DFT results

According to r2SCAN+rVV10, PtAuSe<sub>4</sub> (C2/m, monoclinic) has a partial DOS of Pt 5d states at E<sub>F</sub> per eV and Pt atom of 0.17, a partial DOS of Au 5d states at E<sub>F</sub> per eV and Au atom of 0.21 and a partial DOS of Se 4p states at E<sub>F</sub> per eV and Se atom of 0.35.